Computed values

compound & space group & functional & result \\
\hline
CeMo$_{2}$Si$_{2}$C & P4/mmm, no. 123 & r2SCAN & color coordinate L* 77; a* 1; CIELAB b* 2; CIELAB chroma 2 \\
Ti3NiZn2 & P4/mmm & r2SCAN & ε″ (interband, 0.5 eV) 41; ε″ (interband, 0.75 eV) 35; ε″ (interband, 1 eV) 33; ε″ (interband, 1.25 eV) 32; ε″ (interband, 1.5 eV) 25; ε″ (interband, 2 eV) 20 \\
RbK2CoH6 & Fm-3m, #225 & r2SCAN & energy above hull (E$_{hull}$) 18 meV atom⁻¹; cohesive energy of the solid 2.39 eV atom⁻¹; density 2.65 g/cc \\
KOsBr$_{6}$ & C2/c, no. 15 & r²SCAN+rVV10 & minimum osmium–bromine bond distance d$_{min}$ 2.46 Å; minimum potassium–bromine bond distance d$_{min}$ 3.32 Å \\
Rh$_{6}$GeB$_{3}$ & P2$_{1}$/m, no. 11 & r2SCAN & boron 2p occupation number per atom 2.3; normalized first moment of the occupied B 2p projected density of states about E$_{F}$ -4.51 eV \\
Tl$_{2}$Y$_{2}$HfSe$_{6}$ & C2/m, no. 12 & r²SCAN+rVV10 & mean net atomic charge of Tl from Bader analysis 0.61 e; mean net atomic charge of Y from Bader analysis 1.95 e; mean net atomic charge of Hf from Bader analysis 2.12 e; mean net atomic charge of Se from Bader analysis -1.20 e \\
Sr4Zn3In & I4/mmm & r2SCAN & minimum strontium–zinc bond distance d$_{min}$ 3.37 Å; minimum strontium–indium bond distance d$_{min}$ 3.43 Å \\
Pt$_{6}$GaSn & P4/mmm, no. 123 & r2SCAN & platinum 5d occupation number per atom 9.0; normalized first moment of the occupied Pt 5d projected density of states about E$_{F}$ -3.42 eV; gallium 4s occupation number per atom 1.3; normalized first moment of the occupied Ga 4s projected density of states about E$_{F}$ -6.83 eV; gallium 4p occupation number per atom 2.1; normalized first moment of the occupied Ga 4p projected density of states about E$_{F}$ -5.01 eV \\
Zn$_{2}$SnSb$_{3}$ & Cc, no. 9 & r²SCAN+rVV10 & resistivity–mean free path product along the worst axis 31.2 ×10⁻¹⁶ Ω m² \\
YAuSnSe$_{3}$ & Pnma, no. 62 & r²SCAN+rVV10 & V$_{zz}$(Y) 5.86 ×10²¹ V/m²; Y quadrupolar asymmetry parameter η$_{Q}$ 0.87; V$_{zz}$(Sn) 13.4 ×10²¹ V/m²; Sn quadrupolar asymmetry parameter η$_{Q}$ 0.63 \\
AlPS$_{4}$ & P2$_{1}$/c, no. 14 & HSE06 & calculated min. direct gap 3.45 eV; calculated band gap with SOC 3.43 eV \\
Ca$_{3}$MnAl$_{3}$Si$_{2}$ & P-62m, no. 189 & r2SCAN & net magnetization 0.40 Bohr magnetons per atom \\